InAl4P2As3 (R3m), +2% uniaxial strain along [0001], other dimensions held
functional: PBE+D3(BJ)
hole effective mass (harmonic mean over directions): 0.293 mₑ

ordered Sc₀.₇₅In₀.₂₅N (No. 166), -3% (0001) biaxial strain, out-of-plane dimension fixed
functional: LAK
hole effective mass (harmonic mean over directions): 0.413 mₑ

ordered Ba₃Si₀.₅Ge₀.₅O₅ (No. 121), +1% (110) biaxial strain, out-of-plane dimension fixed
functional: DFT-PBEsol
remark: doubtful
hole effective mass (harmonic mean over directions): 1.145 mₑ

cadmium indium gallium oxide CdInGaO₄ (No. 74), (100) in-plane biaxial strain of -1.5%
functional: DFT-PBE
hole effective mass (harmonic mean over directions): 1.336 mₑ
strain energy: 4.796 meV atom⁻¹
⟨σ∥⟩ (tension positive): -3.703 GPa

KLaSn2O6 (P4/mmm)
functional: WC
remark: doubtful
hole effective mass (harmonic mean over directions): 2.056 mₑ

WSe3 (P-421m)
functional: DFT (r2SCAN)
hole effective mass (harmonic mean over directions): 1.558 mₑ

ordered In₀.₅Ga₀.₅Se (No. 160)
functional: PBE+D3(BJ)
hole effective mass (harmonic mean over directions): 0.121 mₑ
Voigt–Reuss–Hill shear modulus: 17.47 GPa
modulus of elasticity (Hill average): 43.55 GPa
c11: 75.23 GPa
c12: 21.52 GPa

magnesium zinc oxide Mg₅Zn₂O₇ (No. 166), -2.25% strain applied along the [112̄0] axis
functional: optB88-vdW
hole effective mass (harmonic mean over directions): 1.129 mₑ

ordered LiTa₀.₅Nb₀.₅O₃ (No. 5), +3.6% strain applied along the [010] axis
functional: DFT-PBE
hole effective mass (harmonic mean over directions): 1.461 mₑ

yttrium indium aluminum nitride YInAl₂N₄ (No. 25)
functional: DFT-PBE
hole effective mass (harmonic mean over directions): 0.402 mₑ

aluminum niobium oxide AlNbO₄ (No. 65), +2% (001) biaxial strain, out-of-plane dimension fixed
functional: DFT-PBE
hole effective mass (harmonic mean over directions): 1.833 mₑ
strain energy: 10.64 meV atom⁻¹
⟨σ∥⟩ (tension positive): 8.107 GPa

Ge₂N₂O (No. 36), (001) in-plane biaxial strain of +1.5%
functional: DFT-PBE
remark: doubtful
hole effective mass (harmonic mean over directions): 1.674 mₑ

F₂HIn (No. 123)
functional: PBEsol+D3(BJ)
hole effective mass (harmonic mean over directions): 0.565 mₑ

sodium lanthanum hafnium oxide NaLaHf₂O₆ (No. 123), cell parameters taken from NaLaTi₂O₆
functional: PBE+U
remark: doubtful
hole effective mass (harmonic mean over directions): 1.583 mₑ

titanium oxide TiO₂ (No. 180), (101̄0) in-plane biaxial strain of +1%
functional: optB88-vdW
remark: doubtful
hole effective mass (harmonic mean over directions): 1.704 mₑ
experiment: unstrained TiO2 (anatase, I41/amd): hole mass = 0.8 m_e (298 K)

Ta3NbN4O4 (Cm), +3% biaxial strain in the (001) plane
functional: DFT-PBEsol
hole effective mass (harmonic mean over directions): 1.934 mₑ
strain energy: 33.28 meV atom⁻¹
⟨σ∥⟩ (tension positive): 12.87 GPa

ordered GeS₀.₂₅Se₀.₂₅Te₀.₅ (No. 6)
functional: rSCAN
hole effective mass (harmonic mean over directions): 0.321 mₑ

NaCa2Nb3O10 (P4/mmm)
functional: DFT-PBE
remark: doubtful
hole effective mass (harmonic mean over directions): 2.397 mₑ

cubic CsGeCl3 (Pm-3m)
functional: RPBE
hole effective mass (harmonic mean over directions): 0.155 mₑ
Voigt–Reuss–Hill shear modulus: 12.43 GPa
modulus of elasticity (Hill average): 31.39 GPa
c11: 42.00 GPa
c12: 12.01 GPa

β-quartz O₂Si, -3% strain applied along the [11̄00] axis
functional: DFT-PBE
hole effective mass (harmonic mean over directions): 2.323 mₑ

lead iron hafnium oxide PbFe₂HfO₆ (No. 146)
functional: DFT-PBE
hole effective mass (harmonic mean over directions): 1.767 mₑ
largest local magnetic moment (spin contribution): 3.923 μB

GeSc2TiO6 (R3), +1% biaxial strain in the (0001) plane
functional: DFT-PBEsol
remark: doubtful
hole effective mass (harmonic mean over directions): 5.879 mₑ

ordered Sc₀.₁₂₅In₀.₅Al₀.₃₇₅N (No. 6), cell parameters taken from ScGa₄Al₃N₈
functional: mBJ
hole effective mass (harmonic mean over directions): 0.939 mₑ

ordered Mg₀.₅Zn₀.₅SnO₃ (No. 146), (0001) in-plane biaxial strain of -0.75%
functional: r2SCAN+D3(BJ)
hole effective mass (harmonic mean over directions): 2.057 mₑ

ordered ZnSn₀.₅Ge₀.₅O₃ (No. 146), (0001) in-plane biaxial strain of +1.5%
functional: DFT-PBE
hole effective mass (harmonic mean over directions): 2.809 mₑ
strain energy: 5.227 meV atom⁻¹
⟨σ∥⟩ (tension positive): 5.201 GPa

CdPbSSe (No. 160), (112̄0) in-plane biaxial strain of +0.5%
functional: DFT-PBE
hole effective mass (harmonic mean over directions): 0.433 mₑ

scandium gallium yttrium nitride ScGa₂Y₃N₆ (No. 8)
functional: DFT-PBEsol
hole effective mass (harmonic mean over directions): 1.105 mₑ

cesium sodium copper selenide CsNa₂CuSe₂ (No. 99)
functional: DFT-PBEsol
remark: doubtful
hole effective mass (harmonic mean over directions): 1.110 mₑ

calcium cadmium zinc oxide CaCd₂ZnO₄ (No. 1)
functional: mBJ
remark: doubtful
hole effective mass (harmonic mean over directions): 1.275 mₑ

ordered Mg₀.₇₅Zn₀.₂₅O (No. 65), -2.4% strain along [010], no Poisson relaxation
functional: PBE+D3(BJ)
remark: doubtful
hole effective mass (harmonic mean over directions): 1.318 mₑ

Hg2Be2S3Se (P3m1)
functional: DFT (r2SCAN)
hole effective mass (harmonic mean over directions): 0.394 mₑ

orthorhombic CrO₄V (No. 63)
functional: SCAN
remark: doubtful
hole effective mass (harmonic mean over directions): 2.099 mₑ